According to r2SCAN+rVV10, RuTe8Cl2 in C2/c has a calculated least direct gap of 0.32 eV and a calculated band gap with spin-orbit coupling of 0.31 eV.
According to HSE06, Co2PdTa4S12 in C2/m, no. 12 has a calculated least direct gap of 0.25 eV, a calculated band gap with spin-orbit coupling of 0.25 eV and a calculated least direct gap with spin-orbit coupling of 0.25 eV.
At the r2SCAN+rVV10 level, gallium triiodide (GaI3) in P2_1/c, no. 14 shows a calculated least direct gap of 2.46 eV and a calculated band gap with spin-orbit coupling of 2.20 eV.
According to HSE06, Cr2P5O16 in P2/c, no. 13 has a calculated least direct gap of 0.64 eV.
According to r²SCAN, Sr2AlO3Cl in P4/nmm, no. 129 has a calculated least direct gap of 5.12 eV.
At the HSE06 level, ordered Cu2Br0.5Cl2.5 in Pmmn, no. 59 shows a calculated least direct gap of 0.39 eV.
According to HSE06, trivanadium heptoxide (V3O7) in Pmmn, no. 59 has a calculated least direct gap of 2.43 eV.
According to HSE06, LiSrAsS3 in P21/c has a calculated least direct gap of 2.65 eV and a calculated band gap with spin-orbit coupling of 2.62 eV.
According to HSE06, LiH2I in Cmcm, no. 63 has a calculated least direct gap of 6.30 eV, a calculated band gap with spin-orbit coupling of 5.87 eV and a calculated least direct gap with spin-orbit coupling of 6.04 eV.
At the HSE06 level, Mn3Sb(PO4)6 in R3, no. 146 shows a calculated least direct gap of 0.19 eV.
According to HSE06, Li4ReO5 in P-1, no. 2 has a calculated least direct gap of 1.77 eV.
At the HSE06 level, SrCoNbO5 in C2/c, no. 15 shows a calculated least direct gap of 2.91 eV.
At the HSE06 level, Sr2AgAs in Fm-3m, no. 225 shows a calculated least direct gap of 0.54 eV and a calculated band gap with spin-orbit coupling of 0.25 eV.
At the HSE06 level, Rb3CrF6 in Fm-3m, no. 225 shows a calculated least direct gap of 6.04 eV.
According to HSE06, Ni5P6TeO24 in R3, no. 146 has a calculated least direct gap of 0.35 eV and a calculated band gap with spin-orbit coupling of 0.34 eV.
At the HSE06 level, Ba3PaV2O9 in Cm, no. 8 shows a calculated least direct gap of 2.10 eV and a calculated band gap with spin-orbit coupling of 2.02 eV.
At the HSE06 level, CsLuMgSe3 in Cmcm, no. 63 shows a calculated least direct gap of 3.42 eV, a calculated band gap with spin-orbit coupling of 3.21 eV and a calculated least direct gap with spin-orbit coupling of 3.30 eV.
According to HSE06, BaCuCmO2(BO3) in P4bm, no. 100 has a calculated least direct gap of 3.44 eV and a calculated band gap with spin-orbit coupling of 2.76 eV.
At the HSE06 level, CaCo2O4 in Cmcm, no. 63 shows a calculated least direct gap of 2.93 eV.
At the HSE06 level, BaHI2 in C2/m, no. 12 shows a calculated least direct gap of 4.82 eV, a calculated band gap with spin-orbit coupling of 4.34 eV and a calculated least direct gap with spin-orbit coupling of 4.67 eV.
At the HSE06 level, Al10Ge2O19 in Cmc2_1, no. 36 shows a calculated least direct gap of 4.21 eV and a calculated band gap with spin-orbit coupling of 4.16 eV.
According to HSE06, C8H8Cl3N3O4S2 in P-1, no. 2 has a calculated least direct gap of 4.36 eV and a calculated band gap with spin-orbit coupling of 4.31 eV.
At the HSE06 level, TlCdBr2Cl in P4/mmm shows a calculated least direct gap of 3.21 eV, a calculated band gap with spin-orbit coupling of 2.32 eV and a calculated least direct gap with spin-orbit coupling of 3.04 eV.
At the HSE06 level, ordered Rb0.8Li0.2I in R-3m, no. 166 shows a calculated least direct gap of 4.74 eV, a calculated band gap with spin-orbit coupling of 4.42 eV and a calculated least direct gap with spin-orbit coupling of 4.42 eV.